First-principles data

A Ge substitutional on Ga (next to 8 Ga, 2 La and 2 Sc) in tetragonal LaScGa6 (#123) (1 in 24) was studied in BEEF-vdW, where its density of states within about 0.4 eV of the Fermi energy equals 0.460 states/eV per atom.
Y10Ga3As3 (P-62m) was studied in SCAN+rVV10, where its density of states within about 0.4 eV of the Fermi energy equals 0.634 states/eV per atom.
A La substitutional on Sc in rhombohedral Sc2AsS (#166) (1 in 14) was studied in AM05, where its density of states within about 0.4 eV of the Fermi energy equals 0.405 states/eV per atom.
A neutral vacancy on the Sn sublattice (site 1 of 2) in tetragonal MgIn12Sn3 (#123) (32-atom cell) was studied in mBEEF, where its density of states within about 0.4 eV of the Fermi energy equals 0.424 states/eV per atom.
triclinic CaNb3O8 (#1) was studied in DFT-PBEsol (remark: doubtful: it relaxed to a cell whose proportions differ from the given one's by over 8%), where its density of states within about 0.4 eV of the Fermi energy equals 0.266 states/eV per atom.
Within r2SCAN-L, tetragonal W4Ni11Pt (#121) is found to have a density of states within about 0.4 eV of the Fermi energy of 0.423 states/eV per atom.
Within r2SCAN+D3(BJ), the neutral Ar interstitial in rhombohedral Sc3S2 (#166) (35-atom cell) is found to have a density of states within about 0.4 eV of the Fermi energy of 0.598 states/eV per atom.
monoclinic Nb4Co3RuAl2 (#5) was studied in DFT-PBEsol, where its density of states within about 0.4 eV of the Fermi energy equals 0.949 states/eV per atom and its largest normal-mode wavenumber at the simulation cell's Brillouin-zone center equals 422.4 cm⁻¹.
Within hybrid DFT (HSE06), tetragonal Mo4CP (#97) is found to have a density of states within about 0.4 eV of the Fermi energy of 0.500 states/eV per atom and a Mo2P–Mo2C mixing energy (I4/mcm endmembers as reference) of 128.3 meV/atom.
LaY5C3Se3 (Cm) was studied in DFT-PBEsol, where its density of states within about 0.4 eV of the Fermi energy equals 0.227 states/eV per atom, its Voigt–Reuss–Hill shear modulus equals 64.56 GPa, its Young's modulus (Voigt–Reuss–Hill average) equals 159.3 GPa, its largest normal-mode wavenumber at the simulation cell's Brillouin-zone center equals 436.6 cm⁻¹, its Y2CSe–La2CSe mixing energy (R-3m endmembers as reference) equals 17.05 meV/atom and its VRH Poisson's ratio equals 0.234.
Within hybrid DFT (HSE06), a Pt substitutional on In in B1 InAs (1 in 16) is found to have a density of states within about 0.4 eV of the Fermi energy of 0.424 states/eV per atom.
Within SCAN+rVV10, Ta2Nb5Rh (I4/mmm) is found to have a density of states within about 0.4 eV of the Fermi energy of 0.792 states/eV per atom.
Within hybrid DFT (HSE06), a neutral As antisite on the Pd site in rhombohedral Ba2Pd6GeAs (#166) (30-atom cell) is found to have a density of states within about 0.4 eV of the Fermi energy of 0.305 states/eV per atom.
Within DFT-PBEsol, monoclinic Y3Cu9ZnGa5 (#15) (far pair) is found to have a density of states within about 0.4 eV of the Fermi energy of 0.478 states/eV per atom and an energy change ΔE on forming the pair from isolated defects of -0.005 eV.
A neutral vacancy on the Ti sublattice in cubic Ti3Ga2N (#213) (24-atom cell) was studied in DFT-PBEsol, where its density of states within about 0.4 eV of the Fermi energy equals 0.663 states/eV per atom.
Ta substituting for Mo (site 3 of 3) in Nb6Mo5Ge (C2/m) (1 in 10) was studied in r2SCAN+rVV10+SOC, where its density of states within about 0.4 eV of the Fermi energy equals 0.620 states/eV per atom.
A neutral vacancy on the Bi sublattice (6-fold site) in rhombohedral Rh3Bi2S2 (#166) (28-atom cell) was studied in hybrid DFT (HSE06), where its density of states within about 0.4 eV of the Fermi energy equals 0.489 states/eV per atom.
Within r2SCAN+rVV10, trigonal LaIrSb (#157) is found to have a density of states within about 0.4 eV of the Fermi energy of 0.518 states/eV per atom.
tetragonal Zr4Ag (#139) was studied in hybrid DFT (HSE06), where its density of states within about 0.4 eV of the Fermi energy equals 0.793 states/eV per atom.
A neutral vacancy on the Si sublattice (site 9 of 11) in triclinic ordered Ge1.5Si5.5C (#1) (32-atom cell) was studied in HSEsol, where its density of states within about 0.4 eV of the Fermi energy equals 0.109 states/eV per atom.
tetragonal LaRhGa4SiGe (#99) was studied in DFT (LDA), where its density of states within about 0.4 eV of the Fermi energy equals 0.339 states/eV per atom and its LaRhGa4Si2–LaRhGa4Ge2 mixing energy (P4/mmm endmembers as reference) equals 0.983 meV/atom.
tetragonal Ta5TiFe2 (#115) was studied in HISS, where its density of states within about 0.4 eV of the Fermi energy equals 0.580 states/eV per atom.
Within DFT-PBEsol, a neutral vacancy on the Cu sublattice in hexagonal BaCu2Al3 (#191) (36-atom cell) is found to have a density of states within about 0.4 eV of the Fermi energy of 0.408 states/eV per atom.
Within hybrid DFT (HSE06), a neutral vacancy on the Bi sublattice in tetragonal Ba2Bi (#139) (30-atom cell) is found to have a density of states within about 0.4 eV of the Fermi energy of 0.592 states/eV per atom.